PBE+U run on double perovskite Y2CoMnO6 finished: magnetic moment = 0.6 μB per atom
PBE+U run on Mn2O3 (space group R-3c), spins ferromagnetic finished: magnetic moment = 1.6 μB per atom
PBEsol run on Cr3Fe3Ni2C2 (space group P-4m2, no. 115), [110] axis strained uniaxially by +1.6% (remark: doubtful) finished: magnetic moment = 0.6 μB per atom
PBEsol run on Co2NiPtGe2Si2 (space group Pmm2, no. 25) finished: magnetic moment = 0.1 μB per atom
r2SCAN+rVV10 run on FeGa2Te4 (space group P-42m, no. 111), at 6 GPa finished: magnetic moment = 0.0 μB per atom
r2SCAN run on Sr2VAlO5 (space group Ima2, no. 46) finished: magnetic moment = 0.0 μB per atom
LDA run on Rb2OsBr6 (space group Fm-3m, no. 225) finished: magnetic moment = 0.2 μB per atom
PBE+U run on Ag3VIrO5 (space group P1, no. 1) finished: magnetic moment = 0.0 μB per atom
PBEsol run on HfNbTi2O8 (space group Cmmm, no. 65) finished: magnetic moment = 0.1 μB per atom
PBE run on rock-salt SmO, at 12 GPa finished: magnetic moment = 2.9 μB per atom
PBE run on CoPtNi2 (space group P2/m, no. 10) finished: magnetic moment = 0.8 μB per atom
r2SCAN run on K4Cr2O5 (space group C2/c, no. 15) finished: magnetic moment = 0.0 μB per atom
PBE+U run on Na2Fe2B2O7 (space group P-31c, no. 163) finished: magnetic moment = 0.0 μB per atom
PBE run on corundum-type vanadium(III) oxide, +3% uniaxial deformation along [0001], cell otherwise fixed finished: magnetic moment = 0.5 μB per atom
PBE+U run on half-Heusler ErNiSb finished: magnetic moment = 1.0 μB per atom
HSE06 run on Cu2Sc3GaO8 (space group R-3m, no. 166), +3% biaxial strain parallel to (11-20), zero out-of-plane strain finished: magnetic moment = 0.1 μB per atom